[HSE06 on r2SCAN geometries] InGaZnO4 quenched into the amorphous state at 3 K ps⁻¹, O atom (bonded to 3 In and 1 Zn; 2.98 Å from the defect) at an O vacancy holding one H (charge -1; as H on metal; the missing O was bonded to 3 In; nearest metals In at 1.9 Å, In at 1.9 Å, In at 2.0 Å, Zn at 2.9 Å and Ga at 3.5 Å) (remark: such values missed their lab check; a learned potential made the glass; metals trap two of the electrons, and in HSE06 such forms are almost never as stable as charge +1; includes a lasting rearrangement of the glass): ¹⁷O quadrupole coupling constant (C_Q) = -3.59 MHz